{"compound": "Ni₂PTe₂", "space_group": "P6₃/mmc, hexagonal", "method": "PBEsol+DMFT", "largest paramagnetic-state d-shell local moment at long times [μ_B]": 0.053, "largest instantaneous d-electron local moment [μ_B]": 1.014}
{"compound": "MgFe₃C", "space_group": "Pm3̄m, cubic", "method": "PBEsol+DMFT", "largest paramagnetic-state d-shell local moment at long times [μ_B]": 1.005, "largest instantaneous d-electron local moment [μ_B]": 1.934}
{"compound": "NbRhCoGa (110)", "space_group": "F4̄3m, cubic", "system": "6.4 Å slab", "method": "PBEsol+DMFT", "largest paramagnetic-state d-shell local moment at long times [μ_B]": 0.340, "largest instantaneous d-electron local moment [μ_B]": 1.738, "m*/m_band": 1.300}
{"compound": "orthorhombic Ca₃Mn₂O₇", "space_group": "Cmc2₁, orthorhombic", "method": "PBEsol+DMFT", "remark": "not the ground state", "largest paramagnetic-state d-shell local moment at long times [μ_B]": 2.920, "largest instantaneous d-electron local moment [μ_B]": 3.128}
{"compound": "Ti3Mo2Co", "space_group": "P4/mmm", "method": "PBEsol+DMFT", "largest paramagnetic-state d-shell local moment at long times [μ_B]": 0.266, "largest instantaneous d-electron local moment [μ_B]": 1.775}
{"compound": "O3-lithium titanium disulfide", "method": "PBEsol+DMFT", "largest paramagnetic-state d-shell local moment at long times [μ_B]": 0.367, "largest instantaneous d-electron local moment [μ_B]": 1.544}
{"compound": "Co₃Sn₂Se₂", "space_group": "R3̄m, rhombohedral", "system": "tin-site lead (8-fold site), 1 of 8 replaced", "method": "PBEsol+DMFT", "largest paramagnetic-state d-shell local moment at long times [μ_B]": 0.255, "largest instantaneous d-electron local moment [μ_B]": 1.396}
{"compound": "nickel orthosilicate spinel", "method": "PBEsol+DMFT", "largest paramagnetic-state d-shell local moment at long times [μ_B]": 1.877, "largest instantaneous d-electron local moment [μ_B]": 1.909}
{"compound": "Pt₄Ni", "space_group": "I4/m, tetragonal", "system": "neutral missing nickel atom, 30-atom supercell", "method": "PBEsol+DMFT", "largest paramagnetic-state d-shell local moment at long times [μ_B]": 0.402, "largest instantaneous d-electron local moment [μ_B]": 1.051}
{"compound": "SrCuCrAs₂ (100)", "space_group": "I4̄m2, tetragonal", "system": "6.0 Å slab", "method": "PBEsol+DMFT", "largest paramagnetic-state d-shell local moment at long times [μ_B]": 3.774, "largest instantaneous d-electron local moment [μ_B]": 3.951}
{"compound": "CrRu₅Al₄ (110)", "space_group": "P4/mmm, tetragonal", "system": "8.4 Å slab", "method": "PBEsol+DMFT", "largest paramagnetic-state d-shell local moment at long times [μ_B]": 2.660, "largest instantaneous d-electron local moment [μ_B]": 3.168}
{"compound": "MnBi₂Te₄", "space_group": "P1̄, triclinic", "system": "neutral bismuth-on-tellurium antisite (site 3 of 4), 28-atom supercell", "method": "PBEsol+DMFT", "remark": "not the ground state", "largest paramagnetic-state d-shell local moment at long times [μ_B]": 4.782, "largest instantaneous d-electron local moment [μ_B]": 4.806}
{"compound": "Ti₂Ge (101)", "space_group": "I4/mcm, tetragonal", "system": "3.9 Å slab", "method": "PBEsol+DMFT", "largest paramagnetic-state d-shell local moment at long times [μ_B]": 0.427, "largest instantaneous d-electron local moment [μ_B]": 1.705, "m*/m_band": 1.345}
{"compound": "VMn₃Te₈", "space_group": "R3̄m, rhombohedral", "system": "nanosheet, 2 ML", "method": "PBEsol+DMFT", "largest paramagnetic-state d-shell local moment at long times [μ_B]": 3.211, "largest instantaneous d-electron local moment [μ_B]": 3.423}
{"compound": "K₂NaFeO₃", "space_group": "Cmme, orthorhombic", "method": "PBEsol+DMFT", "largest paramagnetic-state d-shell local moment at long times [μ_B]": 4.632, "largest instantaneous d-electron local moment [μ_B]": 4.666}
{"compound": "Mn₂CoAl", "space_group": "F4̄3m, cubic", "method": "PBEsol+DMFT", "largest paramagnetic-state d-shell local moment at long times [μ_B]": 3.165, "largest instantaneous d-electron local moment [μ_B]": 3.420}